Compound & Symmetry & System & Theory & Average displacement of first-nearest-neighbor atoms away from the defect site [Å] & Largest displacement magnitude among host-lattice atoms [Å] \\
\hline
CaAgCu4 & F-43m & neutral Cu-on-Ag antisite, 24-atom cell & r²SCAN & -0.022 & 0.024 \\